Computed values

Crystal	Space group	Case	Method	Remark	Result
ZnF₂(110) plus one ZnF₂ unit	-	ligand transfer F* + SiHCl(CH3)2 → Cl* + SiHF(CH3)2, which hands Cl to the added Zn atom (originally bonded to 5 F), 1.65 nm² surface cell	rev-vdW-DF2//r2SCAN+rVV10	not checked against measurements; the product has a lower form	ΔE (most strongly bound state found → separated products) 1.05 eV
Si dangling bond (backed by two O and one Si) with added S near the interface of SiO2 on Si(110)	-	1.4 Å from interface 1 on the amorphous SiO₂ side	TASK	one site in one model; shallow levels aren't counted; a lower structure may be missing; the passivant also bonds to other atoms	single stable charge state over the full range of E_F in the Si gap -1 e
amorphous InGaZnO₄ surface with 6.9 OH groups per nm²	-	band of the O-H stretch of weakly hydrogen-bonded OH bonded to Ga and In (one mode per cell) at the reacting site after the step O-SiH2(NEt2)* + H2O → O-SiH2(OH)* + HNEt2 (earlier: SiH2(NEt2)2 binds at O-H and loses NEt2 as HNEt2), cell area 1.2 nm²	PBEsol	such values missed their lab check in r2SCAN+rVV10; one small patch, and a learned potential made the glass; the product may have lower forms	harmonic wavenumber 3553 cm-1
pristine Cu(100)	-	Cl atom (in ClH2Si; bonded to Si, and to Cu of the surface) of reacted SiH2Cl2 (split into ClH2Si (on Cu) and Cl (on Cu)), 0.99 nm⁻² coverage	r2SCAN+rVV10	other products may be lower	r(Cl-Si) 2.17 Å; Cl(adsorbate)-Cu(surface) bond distance 2.56 Å; z coordinate relative to the highest non-hydrogen atom of the slab without adsorbate 2.4 Å
RuCl₂(CO)₃ on Al-terminated RuAl(100) with a preadsorbed CH₃ density of 5.6 × 10¹⁴ cm⁻²	-	surface cell area 1.07 nm²	optB88-vdW//rev-vdW-DF2	the same calculation in rev-vdW-DF2 missed its lab check on clean surfaces; the layer rearranges into a higher form than its reference, and a lower one may exist; an adsorbed state may be short-lived; it may split as it lands; it binds differently on the clean surface	adsorption energy difference from the bare surface (positive if weaker) 1.68 eV
SiH₄* on TiSi₂(131) (C54 phase, Si/Ti termination, cell with a < b < c)	-	-	r2SCAN+rVV10//rev-vdW-DF2	the same calculation in rev-vdW-DF2 missed its lab check on binding energies; some starts fell apart, so it may be short-lived	harmonic Gibbs free energy of adsorption at 10 Pa and 200 °C -0.05 eV; harmonic Gibbs free energy of adsorption at 10 Pa and 300 °C 0.19 eV; harmonic Gibbs free energy of adsorption at 10 Pa and 400 °C 0.42 eV
rhodium at the coincidence-lattice interface of copper (111) with the (0001) face of β-phase Si₃N₄	-	substituting on the most open Cu site, one solute atom per 0.50 nm², matched at 9:1 surface cells, rotated by 0°, Si₃N₄ strained by -0.3% and -0.3%	r2SCAN	not checked against measurements; an idealized interface, with no sites tried inside the Si3N4	segregation energy ΔE_seg from a bulk Cu substitutional site (negative if bound) 0.25 eV
4H-SiC	-	interstitial C next to Mg incorporated on the Si sublattice (Cᵢ–Mg_Si), 4H polytype, charge -1, spin 1/2, on the quasi-cubic site of Si, about Cs symmetry, nucleus: Si with 4 C at 1.78 to 1.87 Å, 1.78 Å from the atom with the most spin, mean of 2 alike	r2SCAN on HSE06 geometries	-	Voronoi spin population of the atom 0.053 electrons
zinc-blende ZnS	F-43m	Ag on Zn's site next to interstitial H, charge 0, atom: Ag with 1 H at 2.01 Å and 3 S at 2.42 Å, part of the defect	PBEsol ΔSCF on r2SCAN geometries	such values missed their lab check, which had only other elements	ΔE_B(Ag 3d) relative to Ag_Zn (q = -1) 1.20 eV
rutile MgF₂	P4₂/mnm, tetragonal	Ir incorporated on the Mg sublattice (Ir_Mg), chemical potentials referenced to the elemental phases	HSE06	a hybrid suits this metal reservoir poorly; not checked against measurements	formation energy (charge -2, Fermi level at VBM) 25.74 eV; formation energy (charge -3, Fermi level at VBM) 35.13 eV
Se-doped GaAlAs₂ (P-4m2, 3.12% of As sites substituted, 6.8×10²⁰ cm⁻³)	-	ordered-alloy model without spin-orbit coupling, periodic arrangement of neutral dopant atoms, undoped bulk r2SCAN cell dimensions	LAK on r2SCAN geometries	the same calculation in HSE06 missed its lab check	calculated doping-induced band gap change between the host-like band edges -0.005 eV
Al(N(CH3)2)3 adsorbed on Al-terminated θ-CuAl2(001) precovered with 8.2 Cl per nm²	-	1.83 nm² cell	rev-vdW-DF2	the surface itself rearranges	ΔΦ_ads -0.54 eV; top harmonic vibrational frequency of the adsorbed species 3023 cm-1